Calculated properties

[vdW-DF3-opt1] fluorite-type PtAl2 [Fm-3m], Pd substituting for Pt, 1 in 8: electronic density of states near the Fermi level (within about 0.4 eV) = 0.387 states/eV per atom
[hybrid DFT (HSE06)] Ca2Cu4ZnGa3 [P-4m2], neutral Cu vacancy (site 3 of 3), 30-atom cell: electronic density of states near the Fermi level (within about 0.4 eV) = 0.380 states/eV per atom